## BaTi5O11 (P21/c)
HSE06 results
calculated band gap: 4.27 eV

## ScTaO4 (P21/c), start: r²SCAN
GW (G₀W₀@r²SCAN) results
calculated band gap: 5.94 eV

## PbSi7 (P-43m)
r²SCAN+rVV10 results
formation energy: 0.17 eV per atom

## orthorhombic YAlO3
G₀W₀@r²SCAN results
calculated band gap by G0W0: 8.37 eV

## LuRh3C (Pm-3m)
r²SCAN results
bulk modulus: 224 GPa

## NbAu2 (P6/mmm), (11-20) facet
r²SCAN results
work function: 5.09 eV

## V5Si4 (Pnma), (0 0 1) facet
r²SCAN results
work function: 4.58 eV

## Ba2CdSb2 (Cmc21), neutral Cd vacancy, μ_Cd at the Cd-rich limit
r²SCAN+rVV10 results
formation energy: 1.98 eV

## Ca2MnSi2O7 (P-421m), ion: Cu, by: interstitial, directions: 1
r²SCAN (on a learned potential's structures, which DFT didn't relax again where its forces were small, with any size correction from that potential's own relaxations) results
remark: here with no correction for the supercell's size
migration barrier for interstitial Cu along the easiest path: 0.873 eV

## Ti3TaN4 (Pm-3m)
r²SCAN results
shear modulus: 195 GPa
Young's modulus: 484 GPa

## α-Cu(IO3)2, (1 0 -1) facet
r²SCAN+U+rVV10 results
surface energy: 0.54 J/m²

## MgGaAlS4 (I-4), (1 0 0) facet
r²SCAN results
surface energy: 0.66 J/m²

## Hf3NiC (Cmcm)
r²SCAN results
elongation of the equilibrium shape: 1.01
flatness of the equilibrium shape: 1.125
share of the equilibrium shape on its main form of face: 33 %
mean surface energy of the equilibrium shape: 2.20 J/m²
formation energy of a 5 nm particle: -0.370 eV per atom
sphericity of the equilibrium shape: 0.93

## LaSb3Se6 (P21/m), (10-1) surface
the study of adsorption in HSE06 (starting from r²SCAN+rVV10's structures) results
adsorption energy of CO by HSE06: 0.00 eV

## MgCoAl4 (Cmcm), (1 1 2) facet, slab: large
r²SCAN results
adsorption energy of H by r2SCAN: -0.72 eV

## ZnGaSnSb3 (Imm2), (0 0 1) facet
the study of adsorption in HSE06 (starting from r²SCAN's structures) results
remark: on one of two sides that nearly tie; at this coverage
adsorption energy of H by HSE06: 1.01 eV
adsorption energy of H less that of N by HSE06: -0.84 eV

## Be8Cd8Si16BiAs31 (P1), (0 1 0) facet
r²SCAN results
remark: may be polar
surface energy: 0.82 J/m²

## ordered Ba0.875Ca0.125Cu2O2 (I-42m)
r²SCANh results
density: 5.90 g/cm³
energy above competing phases: 13 meV/atom

## Dy3SbO3 (C2/m)
r²SCAN+rVV10 results
density: 8.54 g/cm³
energy above competing phases: 26 meV/atom

## ordered Cd0.2Zn0.8O (I-4m2), neutral O vacancy, μ_O at the O-rich limit
r²SCAN results
formation energy: 3.02 eV

## ordered CuAlTe1.5Se0.5 (C2)
HSE06 results
calculated band gap: 2.04 eV

## Co5Al4Ge (P4/mmm)
r²SCAN results
remark: the magnetic order is undecided
magnetic moment: 0.00 μB per atom

## Sc3GaO6 (R-3), no spin
r²SCAN results
calculated band gap: 4.96 eV

## bismutocolumbite (BiNbO4), Ag interstitial defect
the study of a defect (r²SCAN, against HSE06's band edges) results
defect's formation energy in mid-gap, under the growth that favours it: 2.35 eV
interstitial's formation energy in mid-gap, from its element: 2.35 eV

## Ac3P2S (Immm)
PBEsol results
magnetic moment: 0.00 μB per atom

## spinel LiTi2O4 (Fd-3m)
r²SCAN results
density: 3.75 g/cm³
energy above competing phases: -11 meV/atom
cohesive energy: 6.29 eV/atom
states at Fermi level: 0.28 per eV per atom

## Hf5NiSn3 (P63/mcm), (21-30) surface, no spin
PBEsol results
work function: 4.28 eV

## ScMn2Ga5 (I4/mmm), (1 1 4) facet
r²SCAN results
remark: on (114), with the saddle 0.12 eV below the gas
barrier to splitting gaseous H2O in r2SCAN: 0.00 eV

## LaAg(CO3)2 (Pmc21), (010) surface
HSE06, as a correction to r²SCAN+rVV10 results
ionisation energy by HSE06 at the most stable face: 5.65 eV
electron affinity by HSE06: 1.37 eV

## CaSmGa (Pnma), (2 0 1) facet
r²SCAN results
work function: 2.97 eV

## Ag3Au2Sn (R32)
r²SCAN results
density: 12.65 g/cm³
energy above competing phases: 50 meV/atom
cohesive energy: 3.15 eV/atom
states at Fermi level: 0.29 per eV per atom

## YZr2Ga (P4/mmm)
r²SCAN+rVV10 results
shear modulus: 44 GPa
Young's modulus: 112 GPa